| Formula | Case | Theory | Remark | ⁷¹Ga quadrupole coupling C_Q (eQV_zz/h) [MHz] |
|---|---|---|---|---|
| InGaZnO4 (amorphous, low density, 4.75 g/cm³) | Ga atom (bonded to 4 O at 1.82 to 1.84 Å), defect-free, quenched sample 3 | HSE06 on r2SCAN geometries | such values missed their lab check; a learned potential made the glass | -10.1 |